Relaxed structures from a DFT study of Li at the coincidence interface of Cu(111) with Ru(0001)

They can include metastable forms and reference structures, such as a clean host or a free molecule. Learned potentials proposed many of the starting structures, and made any amorphous part.

A slab (Cu91LiRu48), relaxed in r2SCAN with the first 25 atoms held:
140
Lattice="8.8487 2.1895 0 -6.3205 6.5684 0 0 0 34.05" pbc="T T F"
Ru 1.866 1.82 12.896
Ru -0.639 2.51 12.896
Ru 6.286 2.876 12.884
Ru 3.737 3.631 12.874
Ru 1.248 4.398 12.884
Ru -1.245 5.075 12.879
Ru 5.706 5.415 12.874
Ru -3.764 5.81 12.884
Ru 3.176 6.228 12.874
Ru -6.305 6.564 12.896
Ru 0.625 6.947 12.879
Ru -1.93 7.631 12.879
Cu 0.414 1.442 15.114
Cu 5.542 1.466 15.132
Cu 0.399 5.747 15.132
Cu -2.17 5.871 15.132
Cu 3.009 1.429 15.15
Cu 1.751 3.516 15.176
Cu -0.872 3.696 15.15
Cu 6.798 3.752 15.176
Cu -4.779 5.815 15.176
Cu 1.633 7.959 15.15
Cu 4.342 3.646 15.269
Cu -3.458 3.742 15.269
Cu 2.887 5.697 15.269
Ru 3.356 2.174 6.508
Ru 0.827 2.9 6.508
Ru 7.784 3.263 6.508
Ru -1.699 3.627 6.508
Ru 5.254 3.994 6.511
Ru 2.726 4.726 6.511
Ru 0.198 5.454 6.504
Ru -2.33 6.185 6.505
Ru 4.624 6.549 6.511
Ru -4.857 6.917 6.508
Ru 2.098 7.28 6.508
Ru -0.433 8.009 6.505
Ru 1.884 1.807 8.612
Ru -0.643 2.534 8.613
Ru 6.308 2.902 8.607
Ru 3.78 3.632 8.605
Ru 1.255 4.361 8.606
Ru -1.275 5.088 8.599
Ru 5.677 5.453 8.605
Ru -3.803 5.819 8.606
Ru 3.151 6.186 8.604
Ru 0.624 6.916 8.599
Ru -1.909 7.646 8.6
Ru 2.519 8.74 8.613
Ru 3.361 2.171 10.775
Ru 0.833 2.907 10.78
Ru 7.784 3.262 10.781
Ru -1.691 3.63 10.775
Ru 5.254 3.99 10.788
Ru 2.728 4.734 10.787
Ru 0.201 5.462 10.753
Ru -2.319 6.185 10.753
Ru 4.636 6.55 10.787
Ru -4.848 6.915 10.78
Ru 2.1 7.283 10.775
Ru -0.433 8.005 10.754
Cu 1.681 0.729 17.212
Cu 0.392 2.889 17.213
Cu 8.015 2.883 17.213
Cu -0.878 5.096 17.229
Cu 0.42 7.249 17.229
Cu -2.094 7.296 17.229
Cu -2.122 2.917 17.258
Cu 2.962 2.894 17.258
Cu 5.521 2.888 17.271
Cu 1.644 5.048 17.27
Cu -3.395 5.137 17.27
Cu 4.206 5.087 17.314
Cu 2.93 7.26 17.257
Cu 6.75 2.15 19.311
Cu -0.856 2.153 19.299
Cu 1.669 2.17 19.298
Cu 4.213 2.169 19.317
Cu 0.392 4.345 19.308
Cu 5.475 4.348 19.334
Cu -2.126 4.359 19.315
Cu 2.934 4.35 19.332
Cu -5.9 6.543 19.298
Cu -0.853 6.544 19.304
Cu 1.677 6.532 19.314
Cu -3.379 6.565 19.31
Cu 4.206 6.551 19.332
Cu 0.408 1.423 21.367
Cu 2.933 1.434 21.377
Cu 5.466 1.428 21.378
Cu -3.383 3.618 21.389
Cu -0.862 3.611 21.37
Cu 1.667 3.616 21.374
Cu 4.202 3.618 21.39
Cu 6.732 3.61 21.382
Cu -4.645 5.812 21.381
Cu -2.124 5.812 21.374
Cu 0.405 5.805 21.37
Cu 2.94 5.808 21.386
Cu 1.679 7.992 21.377
Cu 1.668 0.695 23.447
Cu -2.123 2.883 23.444
Cu 0.403 2.879 23.426
Cu 2.932 2.887 23.444
Cu 7.992 2.879 23.445
Cu -0.865 5.077 23.425
Cu 1.672 5.078 23.43
Cu -2.128 7.268 23.444
Cu 0.405 7.264 23.439
Cu 5.462 2.885 23.453
Cu -3.389 5.079 23.451
Cu 4.201 5.078 23.453
Cu 2.938 7.267 23.451
Cu -0.859 2.144 25.494
Cu 1.663 2.147 25.495
Cu 6.723 2.144 25.509
Cu 4.191 2.15 25.51
Cu -2.127 4.34 25.495
Cu 0.401 4.337 25.457
Cu 2.93 4.342 25.497
Cu 5.462 4.339 25.514
Cu -5.918 6.53 25.517
Cu -3.389 6.527 25.517
Cu -0.867 6.526 25.491
Cu 1.668 6.526 25.495
Cu 4.193 6.527 25.52
Cu -0.861 3.604 27.522
Cu 1.663 3.605 27.524
Cu 0.401 5.792 27.52
Cu 0.401 1.428 27.569
Cu 2.927 1.417 27.555
Cu 5.459 1.41 27.552
Cu -3.388 3.606 27.558
Cu 4.19 3.606 27.554
Cu 6.726 3.606 27.554
Cu -4.655 5.794 27.559
Cu -2.114 5.787 27.568
Cu 2.917 5.787 27.571
Cu 1.666 7.98 27.556
Li 0.395 4.341 29.642

A slab (Cu91LiRu48), relaxed in r2SCAN with the first 25 atoms held:
140
Lattice="8.8487 2.1895 0 -6.3205 6.5684 0 0 0 34.05" pbc="T T F"
Ru 1.866 1.82 12.896
Ru -0.639 2.51 12.896
Ru 6.286 2.876 12.884
Ru 3.737 3.631 12.874
Ru 1.248 4.398 12.884
Ru -1.245 5.075 12.879
Ru 5.706 5.415 12.874
Ru -3.764 5.81 12.884
Ru 3.176 6.228 12.874
Ru -6.305 6.564 12.896
Ru 0.625 6.947 12.879
Ru -1.93 7.631 12.879
Cu 0.414 1.442 15.114
Cu 5.542 1.466 15.132
Cu 0.399 5.747 15.132
Cu -2.17 5.871 15.132
Cu 3.009 1.429 15.15
Cu 1.751 3.516 15.176
Cu -0.872 3.696 15.15
Cu 6.798 3.752 15.176
Cu -4.779 5.815 15.176
Cu 1.633 7.959 15.15
Cu 4.342 3.646 15.269
Cu -3.458 3.742 15.269
Cu 2.887 5.697 15.269
Ru 3.356 2.173 6.508
Ru 0.827 2.9 6.508
Ru 7.784 3.263 6.508
Ru -1.699 3.627 6.508
Ru 5.254 3.994 6.511
Ru 2.727 4.726 6.51
Ru 0.198 5.454 6.504
Ru -2.33 6.185 6.505
Ru 4.624 6.549 6.511
Ru -4.857 6.917 6.508
Ru 2.098 7.28 6.508
Ru -0.433 8.009 6.505
Ru 1.884 1.807 8.612
Ru -0.643 2.535 8.612
Ru 6.309 2.902 8.607
Ru 3.78 3.632 8.605
Ru 1.255 4.361 8.606
Ru -1.275 5.088 8.599
Ru 5.677 5.453 8.605
Ru -3.803 5.819 8.606
Ru 3.152 6.186 8.604
Ru 0.624 6.916 8.599
Ru -1.909 7.646 8.599
Ru 2.519 8.74 8.612
Ru 3.361 2.171 10.775
Ru 0.833 2.907 10.78
Ru 7.784 3.262 10.781
Ru -1.691 3.63 10.775
Ru 5.254 3.989 10.788
Ru 2.728 4.734 10.787
Ru 0.201 5.462 10.753
Ru -2.319 6.185 10.753
Ru 4.636 6.55 10.787
Ru -4.848 6.915 10.78
Ru 2.1 7.283 10.775
Ru -0.432 8.005 10.754
Cu 1.681 0.729 17.213
Cu 0.393 2.889 17.213
Cu 8.015 2.883 17.213
Cu -0.877 5.095 17.229
Cu 0.42 7.248 17.228
Cu -2.094 7.295 17.23
Cu -2.122 2.916 17.258
Cu 2.962 2.894 17.258
Cu 5.52 2.887 17.27
Cu 1.644 5.047 17.269
Cu -3.395 5.136 17.271
Cu 4.206 5.087 17.314
Cu 2.929 7.26 17.257
Cu 6.749 2.148 19.309
Cu -0.854 2.153 19.299
Cu 1.671 2.17 19.301
Cu 4.213 2.167 19.318
Cu 0.394 4.344 19.309
Cu 2.934 4.35 19.332
Cu 5.474 4.347 19.332
Cu -2.124 4.358 19.315
Cu -5.9 6.544 19.299
Cu -0.852 6.541 19.304
Cu 1.676 6.531 19.313
Cu -3.378 6.564 19.312
Cu 4.204 6.551 19.332
Cu 0.41 1.426 21.37
Cu 2.936 1.433 21.383
Cu 5.467 1.423 21.377
Cu -3.385 3.617 21.383
Cu -0.858 3.612 21.371
Cu 1.67 3.616 21.381
Cu 4.2 3.615 21.388
Cu 6.732 3.608 21.374
Cu -4.647 5.813 21.381
Cu -2.12 5.81 21.376
Cu 0.409 5.802 21.374
Cu 2.936 5.808 21.386
Cu 1.678 7.99 21.374
Cu -2.122 2.883 23.428
Cu 0.409 2.884 23.436
Cu 5.462 2.879 23.439
Cu 7.992 2.879 23.435
Cu -3.39 5.079 23.439
Cu -0.856 5.075 23.435
Cu 1.673 5.076 23.449
Cu 4.195 5.077 23.444
Cu 0.406 7.258 23.444
Cu 2.932 7.268 23.45
Cu 1.669 0.698 23.451
Cu 2.934 2.886 23.455
Cu -2.123 7.264 23.45
Cu -0.86 2.146 25.475
Cu 1.664 2.148 25.515
Cu 4.197 2.149 25.514
Cu 6.723 2.142 25.494
Cu -2.126 4.338 25.476
Cu 0.407 4.336 25.495
Cu 2.936 4.337 25.517
Cu 5.458 4.335 25.478
Cu -5.92 6.531 25.514
Cu -3.389 6.524 25.513
Cu -0.863 6.521 25.512
Cu 1.667 6.526 25.514
Cu 4.194 6.53 25.499
Cu -3.388 3.603 27.526
Cu -0.861 3.603 27.522
Cu 6.723 3.602 27.52
Cu 0.388 1.423 27.569
Cu 2.931 1.414 27.553
Cu 5.46 1.411 27.555
Cu 1.668 3.605 27.557
Cu 4.211 3.611 27.57
Cu -4.655 5.793 27.557
Cu -2.126 5.775 27.567
Cu 0.403 5.787 27.556
Cu 2.936 5.796 27.558
Cu 1.662 7.985 27.556
Li -2.116 2.862 29.64

A slab (Cu91LiRu48), relaxed in r2SCAN with the first 25 atoms held:
140
Lattice="8.8487 2.1895 0 -6.3205 6.5684 0 0 0 34.05" pbc="T T F"
Ru 1.866 1.82 12.896
Ru -0.639 2.51 12.896
Ru 6.286 2.876 12.884
Ru 3.737 3.631 12.874
Ru 1.248 4.398 12.884
Ru -1.245 5.075 12.879
Ru 5.706 5.415 12.874
Ru -3.764 5.81 12.884
Ru 3.176 6.228 12.874
Ru -6.305 6.564 12.896
Ru 0.625 6.947 12.879
Ru -1.93 7.631 12.879
Cu 0.414 1.442 15.114
Cu 5.542 1.466 15.132
Cu 0.399 5.747 15.132
Cu -2.17 5.871 15.132
Cu 3.009 1.429 15.15
Cu 1.751 3.516 15.176
Cu -0.872 3.696 15.15
Cu 6.798 3.752 15.176
Cu -4.779 5.815 15.176
Cu 1.633 7.959 15.15
Cu 4.342 3.646 15.269
Cu -3.458 3.742 15.269
Cu 2.887 5.697 15.269
Li 0.401 1.434 4.219
Ru 3.349 2.172 6.499
Ru 0.831 2.909 6.508
Ru 7.775 3.26 6.509
Ru -1.693 3.621 6.498
Ru 5.256 3.993 6.507
Ru 2.724 4.726 6.507
Ru 0.2 5.452 6.501
Ru -2.332 6.185 6.501
Ru 4.625 6.552 6.507
Ru -4.849 6.911 6.509
Ru 2.101 7.288 6.498
Ru -0.432 8.012 6.501
Ru 1.886 1.808 8.617
Ru -0.644 2.535 8.617
Ru 6.306 2.901 8.616
Ru 3.78 3.633 8.603
Ru 1.256 4.364 8.615
Ru -1.275 5.089 8.596
Ru 5.676 5.453 8.602
Ru -3.801 5.817 8.616
Ru 3.152 6.185 8.602
Ru 0.623 6.916 8.595
Ru -1.908 7.646 8.597
Ru 2.519 8.739 8.617
Ru 3.363 2.171 10.772
Ru 0.833 2.907 10.777
Ru 7.784 3.262 10.778
Ru -1.693 3.631 10.772
Ru 5.254 3.991 10.787
Ru 2.729 4.734 10.786
Ru 0.2 5.463 10.752
Ru -2.318 6.186 10.751
Ru 4.635 6.548 10.786
Ru -4.848 6.915 10.777
Ru 2.099 7.281 10.772
Ru -0.432 8.004 10.752
Cu 1.682 0.729 17.213
Cu 0.393 2.889 17.213
Cu 8.016 2.883 17.213
Cu -0.877 5.096 17.229
Cu 0.42 7.249 17.229
Cu -2.094 7.296 17.229
Cu -2.122 2.916 17.258
Cu 2.962 2.894 17.257
Cu 5.521 2.888 17.27
Cu 1.644 5.047 17.27
Cu -3.395 5.136 17.271
Cu 4.206 5.087 17.315
Cu 2.929 7.26 17.258
Cu 6.75 2.15 19.31
Cu -0.855 2.154 19.299
Cu 1.67 2.17 19.299
Cu 4.213 2.168 19.316
Cu 0.392 4.344 19.309
Cu 2.933 4.349 19.332
Cu 5.475 4.348 19.333
Cu -2.125 4.358 19.316
Cu -5.899 6.544 19.299
Cu -0.852 6.542 19.304
Cu 1.676 6.532 19.315
Cu -3.378 6.564 19.31
Cu 4.205 6.55 19.333
Cu 0.409 1.427 21.369
Cu 2.936 1.434 21.375
Cu 5.468 1.427 21.375
Cu -3.383 3.617 21.387
Cu -0.86 3.612 21.375
Cu 1.666 3.616 21.378
Cu 4.201 3.617 21.387
Cu 6.733 3.611 21.379
Cu -4.645 5.812 21.38
Cu -2.12 5.809 21.375
Cu 0.406 5.804 21.375
Cu 2.937 5.806 21.387
Cu 1.679 7.993 21.375
Cu 1.67 0.698 23.44
Cu -2.122 2.884 23.444
Cu 0.404 2.884 23.44
Cu 2.932 2.887 23.444
Cu 5.463 2.885 23.443
Cu 7.992 2.884 23.44
Cu -3.386 5.076 23.444
Cu -0.859 5.074 23.439
Cu 1.668 5.075 23.443
Cu 4.198 5.075 23.448
Cu -2.122 7.266 23.439
Cu 0.407 7.264 23.439
Cu 2.935 7.265 23.444
Cu -0.861 2.147 25.499
Cu 1.666 2.148 25.499
Cu 4.195 2.148 25.499
Cu 6.724 2.147 25.498
Cu -2.125 4.337 25.5
Cu 0.402 4.337 25.498
Cu 2.931 4.338 25.502
Cu 5.46 4.337 25.502
Cu -5.917 6.527 25.5
Cu -3.389 6.528 25.498
Cu -0.861 6.527 25.497
Cu 1.667 6.527 25.499
Cu 4.196 6.527 25.502
Cu 0.403 1.415 27.542
Cu 2.931 1.415 27.541
Cu 5.46 1.415 27.54
Cu -3.389 3.604 27.543
Cu -0.861 3.604 27.542
Cu 1.667 3.605 27.542
Cu 4.195 3.604 27.543
Cu 6.724 3.604 27.542
Cu -4.653 5.794 27.542
Cu -2.125 5.794 27.54
Cu 0.403 5.794 27.54
Cu 2.931 5.794 27.543
Cu 1.667 7.983 27.541
